DFT results

formula & case & method & result \\
\hline
the first transition state in the aqueous cleavage of the Si-Si bond of SiH(SiH3)(OH)-SiH3 (a cluster model of silicon) by F⁻ with NH4⁺ & 3 further explicit waters, etchant at 1 mol/L, its parts already together, associative path; at this point: Si-F forms & B3LYP-D4/C-PCM & length of the Si–Si bond to the leaving group 2.349 Å; magnitude of the imaginary wavenumber 58 cm⁻¹; forming Si–F bond distance 2.097 Å; ∠(forming bond, bond to LG) 81 ° \\
the first transition state in the aqueous cleavage of the Si-Si bond of SiF3-SiH2OH (a cluster model of silicon) by F⁻ & 3 further explicit waters, etchant at 1 mol/L, associative path; at this point: Si-F forms & B3LYP-D4/C-PCM & length of the Si–Si bond to the leaving group 2.347 Å; magnitude of the imaginary wavenumber 47 cm⁻¹; forming Si–F bond distance 2.808 Å; ∠(forming bond, bond to LG) 75 ° \\
third intermediate in the aqueous cleavage of the Si-Si bond of Si(OH)3-SiF3 (a cluster model of silicon) by OH⁻ & 3 further explicit waters, etchant at 1 mol/L, associative path; at this point: with the bond broken and a new group on the center & B3LYP-D4/C-PCM & length of the Si–Si bond to the leaving group 4.377 Å \\
transition state in the aqueous oxidation of the Si-Si bond of SiH3-SiH3 (a cluster model of silicon) by H2O2 & 1 further explicit water, etchant at 1 mol/L, one-step oxidation; at this point: 2 Si-O bonds form, Si-Si breaks and O-O breaks & B3LYP-D4/C-PCM & length of the Si–Si bond to the leaving group 2.389 Å; magnitude of the imaginary wavenumber 256 cm⁻¹; forming Si–O bond distance 1.933 Å; ∠(forming bond, bond to LG) 78 ° \\
transition state 2 for oxidative attack of aqueous HO$_{2}$⁻ on the Si-Si bond of the Si model cluster Si(SiH$_{3}$)(OH)$_{2}$-SiH$_{3}$ & 1 further explicit water, etchant at 1 mol/L, multistep oxidation; at this point: Si-O forms, Si-Si breaks, O-O breaks and H transfer & B3LYP-D4/C-PCM & length of the Si–Si bond to the leaving group 2.476 Å; magnitude of the imaginary wavenumber 402 cm⁻¹ \\
INT1 on the aqueous pathway for F⁻ scission of the Si–Si bond of the silicon model cluster Si(SiH$_{3}$)F$_{2}$–SiH$_{3}$ & 4 further explicit waters, etchant at 1 mol/L, associative path; at this point: adduct & B3LYP-D4/C-PCM & length of the Si–Si bond to the leaving group 2.355 Å \\
the third transition state in the aqueous cleavage of the Si-Si bond of Si(SiH3)(OH)2-SiH3 (a cluster model of silicon) by OH⁻ & 1 further explicit water, etchant at 1 mol/L, associative path; at this point: H transfer & B3LYP-D4/C-PCM & length of the Si–Si bond to the leaving group 4.034 Å; magnitude of the imaginary wavenumber 1174 cm⁻¹ \\
second intermediate in the aqueous oxidation of the Si-Si bond of SiF3-SiF3 (a cluster model of silicon) by HO2⁻ & 3 further explicit waters, etchant at 1 mol/L, multistep oxidation; at this point: adduct & B3LYP-D4/C-PCM & length of the Si–Si bond to the leaving group 2.378 Å \\
second transition state in the aqueous oxidation of the Si-Si bond of SiH(SiH3)F-SiH3 (a cluster model of silicon) by peracetic acid with HF & 3 further explicit waters, etchant at 1 mol/L, its parts already together, multistep oxidation; at this point: Si-O forms, Si-Si breaks, O-O breaks and 3 H transfers & B3LYP-D4/C-PCM & length of the Si–Si bond to the leaving group 2.444 Å; magnitude of the imaginary wavenumber 492 cm⁻¹ \\
third transition state in the aqueous cleavage of the Si-Si bond of Si(OH)3-Si(GeH3)3 (a cluster model of SiGe) by F⁻ & 3 further explicit waters, etchant at 1 mol/L, associative path; at this point: H transfer & B3LYP-D4/C-PCM & length of the Si–Si bond to the leaving group 3.967 Å; magnitude of the imaginary wavenumber 1349 cm⁻¹ \\
the second transition state in the aqueous cleavage of the Si-Si bond of Si(OH)3-Si(SiH3)3 (a cluster model of silicon) by HF2⁻ & 3 further explicit waters, etchant at 1 mol/L, associative path; at this point: Si-Si breaks & B3LYP-D4/C-PCM & length of the Si–Si bond to the leaving group 3.102 Å; magnitude of the imaginary wavenumber 46 cm⁻¹ \\
transition state in the aqueous oxidation of the Si-Si bond of SiH2-Si on an edge of a ten-atom cage cut from silicon and capped with H, as on a (100) face (a cluster model of silicon) by H2O2 with HF & 3 further explicit waters, etchant at 1 mol/L, its parts already together, one-step oxidation; at this point: 2 Si-O bonds form, Si-Si breaks, O-O breaks and 4 H transfers & B3LYP-D4/C-PCM & length of the Si–Si bond to the leaving group 2.475 Å; magnitude of the imaginary wavenumber 513 cm⁻¹; forming Si–O bond distance 1.819 Å; ∠(forming bond, bond to LG) 71 ° \\